DFT results

## A15 Cr₃Si
DFT (r2SCAN) results
modulus of rigidity (G): 160 GPa
modulus of elasticity: 353 GPa
experimental value: shear modulus = 137 GPa, Young's modulus = 350 GPa

## Sc₄Cu₂O (space group I4/mmm, no. 139)
DFT (r2SCAN) results
modulus of rigidity (G): 26 GPa
modulus of elasticity: 72 GPa